{"compound": "TiSi2", "space_group": "Fddd", "system": "free-standing 1.07 nm thick (001) film, with a the shortest axis and c the longest, 5 atomic layers, 300 K, current along [1-10]", "method": "RPBE on rescaled r2SCAN geometries", "remark": "not checked against measurements; functionals differ widely on its moments", "ballistic Landauer conductance per unit width at μ − E_F = -0.2 eV [G₀/nm]": 4.48, "ballistic Landauer conductance per unit width at μ − E_F = -0.1 eV [G₀/nm]": 4.42, "ballistic Landauer conductance per unit width at μ − E_F = +0.1 eV [G₀/nm]": 6.74, "ballistic Landauer conductance per unit width at μ − E_F = +0.2 eV [G₀/nm]": 8.01}
{"compound": "bond-breaking step that turns adsorbed SiClI2 into adsorbed SiI2 plus chlorine adatom on Co/Si-terminated CoSi2(110)", "method": "RPBE//rev-vdW-DF2", "forward activation barrier from the adsorbed reactant [eV]": 0.37}
{"compound": "amorphous InGaZnO4 quenched at 3 K/ps", "system": "Zn atom (neighbours O at 1.96, 2.02 and 2.03 Å; H at 1.61 Å; nearest metal Zn at 2.65 Å; 1.61 Å from the defect) at an O vacancy holding one H (charge -1; as H on metal; the missing O was bonded to 2 In, 1 Ga and 1 Zn; nearest metals In at 1.3 Å, In at 2.1 Å, Ga at 2.3 Å, Zn at 2.7 Å and Ga at 3.4 Å)", "method": "LAK ΔSCF on r2SCAN geometries", "remark": "not checked against measurements; a learned potential made the glass; metals trap two of the electrons, and in HSE06 such forms are almost never as stable as charge +1; without the cell's charged background, about 0.2 eV higher per unit of positive charge", "ΔE_B(Zn 2p) with respect to the pristine-film Zn average [eV]": 0.23}
{"compound": "bare β-Si3N4(0001)", "system": "O atom (in C2H3O; bonded to C, and to Si of the surface) of reacted acetic acid (split into C2H3O (on N and Si) and OH (on Si)), coverage 0.67 per nm²", "method": "PBEsol ΔSCF on r2SCAN+rVV10 geometries", "remark": "its lab check passed, but had no case like this; the surface is metastable, as it has a lower form; other products may be lower; less sure, as electrons probably drifted into a level that the hole pulls down", "E_B(O 1s) (adsorbate-free surface E_vac = 0, calibrated to one experimental line) [eV]": 538.98}
{"compound": "the aqueous conversion of [AsO2(C2H3O2)(OH)]⁻ (distorted tetrahedral, singlet, ligand bound by 1 carboxyl O) to [As(C2H3O2)(OH)5]⁻ (octahedral, singlet, ligand bound by 1 carboxyl O)", "system": "balanced by liquid water; ligand, in any protonation state: acetate", "method": "r2SCAN-D4/SMD//B3LYP-D4 with no outer waters", "remark": "not checked against measurements", "change in standard Gibbs free energy at 25 °C [kJ/mol]": 11.2}
{"compound": "cleavage of SiH3SiH* into SiH3* and SiH* on δ-Ni2Si(100) terminated by Ni (axis convention b < a < c)", "method": "optB88-vdW//rev-vdW-DF2", "remark": "not checked against measurements", "reaction energy relative to isolated adsorbed species, without coadsorbate interactions [eV]": -0.54}
{"compound": "a-HfO2 (6.7 OH/nm²)", "system": "reaction O-[C4H12NSi]* + Hf(OtBu)4 → O-Hf(OtBu)3* + [C4H12NSi]OtBu (Hf(OtBu)4 = tetrakis(tert-butoxo)hafnium) at a full inhibitor layer of bis(dimethylamino)dimethylsilane (bound by SiMe2(NMe2)2 + H* → SiC4H12N* + C2H7N; 1.7 per nm²), 1.19 nm² cell", "method": "r2SCAN+rVV10", "remark": "not checked against measurements; one patch of a glass that a learned potential made", "E(adsorbed products) − E(separated reactants) [eV]": -0.19}
{"compound": "Si(100)-(2×1), with one H on each dimer atom, carrying the product of Si-H* + RuCpEt(CO)2 → Si-RuEt(CO)2* + CpH", "system": "reaction RuEt(CO)2* + H2 → RuH(CO)2* + C2H6 (with further changes of bonds), 1.18 nm² cell, gas at 10 Pa", "method": "transition-state theory on optB88-vdW//r2SCAN+rVV10", "remark": "not checked against measurements; a lower path may exist", "log10 of the reactive sticking probability at 250 °C": -4.3}
{"compound": "adsorbate-free Mo (110) facet", "system": "C atom (in C5H4; bonded to H and 2 C, and to Mo of the surface; one of 2 alike) of the adsorbed product of the step C5H5* → C5H4* + H* (earlier: Cp is adsorbed alone), coverage 0.89 per nm²", "method": "RPBE ΔSCF on r2SCAN+rVV10 geometries", "remark": "its lab check passed, but had no case like this; the product may have lower forms", "C 1s BE (vs. E_F, one-point calibration to experiment) [eV]": 284.63}
{"compound": "hydroxylated ZrO2(-111) in the monoclinic phase, with 4.5 bridging OH/nm²", "system": "MoO2Cl2 adsorbed on a full inhibitor layer of aniline (bound by aniline + OH* → C6H6N* + H2O; 2.3 per nm²), 1.33 nm² cell, gas at 10 Pa", "method": "transition-state theory on optB88-vdW//r2SCAN+rVV10", "remark": "not checked against measurements; with estimated vibrations", "log10(equilibrium coverage) of the molecularly adsorbed species at 400 °C, as a fraction of sites and with reactions neglected": -0.3}
{"compound": "one adsorbed Ni atom at a B-type step (triangular, {111}-like step face) on Ni(111)", "method": "RPBE", "d_NN(Ni) at the step foot [Å]": 2.35, "net Bader charge at the bottom of the step [e]": 0.02, "magnitude of the Hirshfeld-partitioned spin moment at the step foot [μ_B]": 0.82}
{"compound": "gas-phase dissociation ZnH(NMe2)⁺ → Zn(NMe2)⁺ + H", "method": "ωB97M-V//ωB97X-D3(BJ)", "remark": "not checked against measurements", "0 K dissociation energy [eV]": 3.25}
{"compound": "gas-phase dissociative electron attachment e⁻ + TiCpBr → TiCp + Br⁻", "method": "CCSD(T)//ωB97X-D3(BJ)", "remark": "not checked against measurements; a ground state's spin is unsure", "0 K thermochemical threshold energy [eV]": 1.63}
{"compound": "a-MoO3 surface (4.1 OH nm⁻²) representing the native oxide of molybdenum", "system": "reaction O-H* + MoO2(acac)2 → O-MoO2(acac)* + Hacac (MoO2(acac)2 = bis(acetylacetonato)dioxomolybdenum), 1.46 nm² cell", "method": "HSE06-D3(BJ)//r2SCAN+rVV10", "remark": "not checked against measurements; one patch of a glass that a learned potential made", "E(adsorbed products) − E(separated reactants) [eV]": -1.16}
{"compound": "w-Al0.67Sc0.33N(0001) capacitor (Mo(110) electrodes, shorted, V = 0)", "system": "10 cation planes thick, ordered alloy with zigzag chains of the rarer cation, bcc Mo strained to fit the film, abrupt single-domain model", "method": "TASK on r2SCAN+rVV10 geometries", "remark": "not checked against measurements", "out-of-plane internal field E_int in the film (positive if parallel to the polarization) [MV/cm]": 2.0}
{"compound": "vapor-phase elimination of atomic Cl from HfF2Cl to give HfF2", "method": "CCSD(T)//ωB97X-D3(BJ)", "remark": "not checked against measurements; the spin-orbit correction may lower a closed shell slightly too much", "bond dissociation energy at 0 K [eV]": 4.91}
{"compound": "a 6-atom Pt cluster on bare wurtzite ZnO(10-10)", "system": "lowest form found, unreacted with the surface", "method": "r2SCAN+rVV10", "remark": "this method missed its lab check; rests on an intact structure that is metastable against reacting with the surface", "energy gain per atom on clustering of isolated adatoms (positive if clustering is favorable) [eV]": 1.50, "adatom detachment energy (one atom, final state an isolated adatom) [eV]": 2.12, "energy per atom relative to the bulk metal [eV]": 1.52, "E_bind per atom, free-atom reference (positive = stable) [eV]": 4.59, "splitting energy into 4-atom + 2-atom adsorbed clusters [eV]": 2.81, "splitting energy into 3-atom + 3-atom adsorbed clusters [eV]": 2.54}
{"compound": "Mg2Cu", "space_group": "Fddd", "system": "with a the shortest axis and c the longest", "method": "r2SCAN + Boltzmann transport", "remark": "this method missed its lab check", "ρ_a(373 K), phonon-limited [μΩ cm]": 6.81, "phonon-limited electrical resistivity along b at 373 K [μΩ cm]": 8.58, "phonon-limited electrical resistivity along c at 373 K [μΩ cm]": 9.54, "direction-averaged phonon-limited resistivity at 373 K [μΩ cm]": 8.15}
{"compound": "amorphous In-Ga-Zn oxide (In:Ga:Zn = 3:1:1)", "system": "12 O atoms (those within 4 Å of the defect) at an O vacancy (charge 0; the missing O was bonded to 3 In and 1 Ga; nearest metals Ga at 1.6 Å, In at 1.8 Å, In at 2.4 Å, In at 2.7 Å and In at 3.4 Å)", "method": "r²SCAN", "remark": "not checked against measurements; a learned potential made the glass", "site-averaged initial-state O 1s CLBE shift relative to the same sites without the defect [eV]": -0.04}
{"compound": "a-SiO2 with 4.1 OH/nm²", "system": "reaction O-H* + SiH(NMe2)3 → O-SiH(NMe2)2* + HNMe2 (first ligand exchange), 1.45 nm² cell", "method": "r2SCAN+rVV10", "remark": "one patch of a glass that a learned potential made", "Si–O distance for the bond formed in the reaction, in the product [Å]": 1.69, "H–O distance for the bond formed in the reaction, in the product [Å]": 0.97}
{"compound": "V_O defect in amorphous In-Zn oxide, In/Zn = 1/3", "system": "153-atom sample no. 4", "method": "HSE06 + transition-state theory with r2SCAN prefactors", "remark": "a learned potential made the glass; not checked against measurements", "defect diffusivity at 100 °C in charge state +2, as log10(D in cm²/s)": -18.0, "defect diffusivity at 200 °C in charge state +2, as log10(D in cm²/s)": -14.8, "defect diffusivity at 300 °C in charge state +2, as log10(D in cm²/s)": -12.8, "defect diffusivity at 400 °C in charge state +2, as log10(D in cm²/s)": -11.4}
{"compound": "an isolated pair of neutral Zr and Pt atoms", "system": "lowest electronic state found, the interaction energy over the bare nuclei's repulsion", "method": "scalar-relativistic r2SCAN", "remark": "not checked against measurements; r2SCAN's free Zr atom has a configuration that isn't the lowest in CCSD(T); lacks spin-orbit coupling, which matters here", "ratio of the interatomic potential to the unscreened nuclear Coulomb repulsion at 1.8 Å": -4.71e-05, "ratio of the interatomic potential to the unscreened nuclear Coulomb repulsion at 2 Å": -0.000204}
{"compound": "zinc-blende CdS", "space_group": "F-43m", "system": "Cr on Cd's site, with the pure elements as reservoirs", "method": "rev-vdW-DF2 with HSE06 band edges", "remark": "not checked against measurements", "midgap formation energy [eV]": 0.77, "most stable charge state with the Fermi level at midgap [e]": 1}
{"compound": "4H-SiC", "space_group": "P63mc", "system": "interstitial H next to interstitial N, in its lowest form at each charge", "method": "HSE", "remark": "not checked against measurements", "ΔE^f (q = 0, hydrostatic, ΔV/V_0 = -1.5%) [meV]": 276, "ΔE^f (q = 0, hydrostatic, ΔV/V_0 = +1.5%) [meV]": -267, "E_form(ε_biax = -2%) − E_form(ε_biax = 0), (001) plane, q = 0 [meV]": 770, "E_form(ε_biax = +2%) − E_form(ε_biax = 0), (001) plane, q = 0 [meV]": -719, "E_form(ε = -1%) − E_form(ε = 0), uniaxial σ ∥ [100], q = 0, lowest-energy orientation [meV]": 29, "E_form(ε = +1%) − E_form(ε = 0), uniaxial σ ∥ [100], q = 0, lowest-energy orientation [meV]": -204}